Calculated properties

Task: estimate the r2SCAN+rVV10 result for wurtzite GaN co-doped with Zn (12.5% of cation sites) and Si (12.5% of cation sites) (fully relaxed, single Ga₃₆Zn₆Si₆N₄₈ SQS) (remark: not checked against measurements).
Answer: static permittivity perpendicular to c (at fixed strain) 9.93 and static permittivity along c (at fixed strain) 10.97

Task: estimate the HSE06 result for wurtzite AlN co-doped with Zn (16.7% of cation sites) and Ta (8.33% of cation sites) (fully relaxed, single Al₃₆Zn₈Ta₄N₄₈ SQS).
Answer: static permittivity perpendicular to c (at fixed strain) 8.86 and static permittivity along c (at fixed strain) 10.67

Q: What does r2SCAN+rVV10 give for O-substituted wurtzite Al₀.₈₃Sc₀.₁₇N (anion-site fraction 6.25%) with compensating cation vacancies (cation-site fraction 2.08%) (fully relaxed, single Al₃₉Sc₈N₄₅O₃ SQS)?
A: The static permittivity perpendicular to c (at fixed strain) is 8.41 and the static permittivity along c (at fixed strain) is 12.03.

Task: estimate the r2SCAN result for wurtzite-structure GaN with 37.5% of its cation sites occupied by Sc (fully relaxed, single Ga₃₀Sc₁₈N₄₈ SQS) (remark: not checked against measurements).
Answer: static permittivity perpendicular to c (at fixed strain) 10.82 and static permittivity along c (at fixed strain) 13.48

Task: estimate the r2SCAN+rVV10 result for wurtzite AlN co-doped with Zn (12.5% of cation sites) and Hf (12.5% of cation sites) (fully relaxed, single Al₃₆Zn₆Hf₆N₄₈ SQS).
Answer: static permittivity perpendicular to c (at fixed strain) 9.02 and static permittivity along c (at fixed strain) 12.98

Q: What does r2SCAN+rVV10 give for wurtzite-structure GaN with 41.7% of its cation sites occupied by Lu (fully relaxed, single Ga₂₈Lu₂₀N₄₈ SQS) (remark: not checked against measurements)?
A: The static permittivity perpendicular to c (at fixed strain) is 10.62 and the static permittivity along c (at fixed strain) is 13.10.

Task: estimate the r2SCAN result for wurtzite Al0.67Sc0.33N with B on 8.33% of the cation sites ((0001) film at +3% biaxial strain, one quasi-random Al28Sc16B4N48 cell) (remark: not checked against measurements).
Answer: static permittivity perpendicular to c (at fixed strain) 10.66 and static permittivity along c (at fixed strain) 18.54

Task: estimate the LDA result for wurtzite-structure GaN with 50% of its cation sites occupied by Sc ((0001) film, -1% biaxial strain, one Ga₂₄Sc₂₄N₄₈ SQS) (remark: not checked against measurements).
Answer: static permittivity perpendicular to c (at fixed strain) 11.31 and static permittivity along c (at fixed strain) 15.19

Task: estimate the HSE06 result for wurtzite AlN co-doped with Mg (6.25% of cation sites) and Mo (2.08% of cation sites) (fully relaxed, single Al₄₄Mg₃MoN₄₈ SQS).
Answer: static permittivity perpendicular to c (at fixed strain) 8.19 and static permittivity along c (at fixed strain) 10.10

Task: estimate the HSE06 result for wurtzite AlN co-doped with Mg (8.33% of cation sites) and Ti (8.33% of cation sites) (fully relaxed, single Al₄₀Mg₄Ti₄N₄₈ SQS).
Answer: static permittivity perpendicular to c (at fixed strain) 8.48 and static permittivity along c (at fixed strain) 10.87

Task: estimate the r2SCAN+rVV10 result for wurtzite AlN with Mg on 16.7% of the cation sites and Ti on 16.7% of the cation sites ((0001) film at 0% biaxial strain, one quasi-random Al32Mg8Ti8N48 cell) (remark: not checked against measurements).
Answer: static permittivity perpendicular to c (at fixed strain) 9.32 and static permittivity along c (at fixed strain) 11.67

Q: What does r2SCAN give for wurtzite AlN with Mg on 12.5% of the cation sites and Si on 12.5% of the cation sites (stress-free, one quasi-random Al36Mg6Si6N48 cell)?
A: The static permittivity perpendicular to c (at fixed strain) is 8.08 and the static permittivity along c (at fixed strain) is 9.40.

Task: estimate the r2SCAN result for wurtzite-structure AlN with 8.33% of its cation sites occupied by In ((0001) film, +2% biaxial strain, one Al₄₄In₄N₄₈ SQS) (remark: not checked against measurements).
Answer: static permittivity perpendicular to c (at fixed strain) 8.50 and static permittivity along c (at fixed strain) 9.89

Q: What does r2SCAN+rVV10 give for wurtzite ZnO with Be on 41.7% of the cation sites (stress-free, one quasi-random Zn28Be20O48 cell) (remark: not checked against measurements)?
A: The static permittivity perpendicular to c (at fixed strain) is 8.87 and the static permittivity along c (at fixed strain) is 9.31.

Task: estimate the LDA result for wurtzite-structure Zn₀.₆₇Mg₀.₃₃O with 4.17% cation-site occupancy by hafnium and 4.17% charge-compensating metal-site vacancies (fully relaxed, single Zn₂₈Mg₁₆Hf₂O₄₈ SQS) (remark: not checked against measurements).
Answer: static permittivity perpendicular to c (at fixed strain) 7.49 and static permittivity along c (at fixed strain) 11.41

Task: estimate the LDA result for wurtzite-structure AlN with 8.33% of its cation sites occupied by Sc ((0001) film, +3% biaxial strain, one Al₄₄Sc₄N₄₈ SQS) (remark: not checked against measurements).
Answer: static permittivity perpendicular to c (at fixed strain) 9.02 and static permittivity along c (at fixed strain) 11.67